Simulation summary

compound	system	functional	remark	shortest Ge–H bond length [Å]	d_max(Ge–H) [Å]	Ge–Si bond length to the surface [Å]	height above the topmost non-hydrogen atom of the adsorbate-free surface [Å]
clean Si(100)-p(2×2) with buckled dimers	Ge atom (in GeH3; bonded to 3 H, and to Si of the surface) of reacted GeH4 (split into GeH3 (on Si) and H (on Si)), adsorbate coverage of 0.85 per nm²	r2SCAN+rVV10	other products may be lower	1.52	1.53	2.37	2.0